Simulation summary

Crystal & System & Method & Remark & Arrhenius desorption activation energy of the intact molecule at 250 °C [eV] & log10 of the molecular desorption rate constant in s⁻¹ at 150 °C & log10 of the molecular desorption rate constant in s⁻¹ at 250 °C & log10 of the molecular desorption rate constant in s⁻¹ at 350 °C \\
\hline
OH-terminated amorphous SiO$_{2}$ (4.1 OH nm⁻²) & RuO4 adsorbed on a full inhibitor layer of 1,2,4-triazole (bound by triazole + OH* → C2H2N3* + H2O; 3.4 per nm²), less one molecule per cell,, 1.45 nm² cell & transition-state theory on optB88-vdW//r2SCAN+rVV10 & not checked against measurements; one patch of a glass that a learned potential made; the slab has a lower form; with estimated vibrations & 0.46 & 9.9 & 11.0 & 11.7 \\